Computed values

formula, system, theory, remark, "highest occupied level relative to that of the polar Pca2_1 phase, aligned at the anions [eV]", ΔE_C relative to the polar Pca21 phase (aligned at the anions) [eV]
monoclinic (P21/c) ZrO2 with B on 6.25% of the cation sites and compensating vacancies on 1.56% of the O sites, "stress-free, one quasi-random Zr30B2O63 cell", HSE06 on r2SCAN+rVV10 geometries, not checked against measurements, -0.04, -0.01
"zinc-doped ZrO2, monoclinic P21/c polymorph, 6.25% cation-site substitution, 3.12% of O sites vacant as compensation", "cell and ions relaxed to zero stress, single Zr30Zn2O62 SQS cell", HSE06 on r2SCAN+rVV10 geometries, not checked against measurements, -0.05, -0.17
tetragonal P42/nmc Hf0.5Zr0.5O2 co-doped with V on 6.25% of cation sites and N on 3.12% of anion sites, "cell and ions relaxed to zero stress, single Hf15Zr15V2O62N2 SQS cell", HSE06 on r2SCAN+rVV10 geometries, not checked against measurements, 0.00, 0.37
tetragonal ZrO2 (P42/nmc) whose cation sites are 3.12% Al and 3.12% Gd and whose O sites are 1.56% vacant for charge compensation, "cell and ions relaxed to zero stress, single Zr30AlGdO63 SQS cell", HSE06 on r2SCAN+rVV10 geometries, not checked against measurements; 4f levels left out, -0.08, 0.29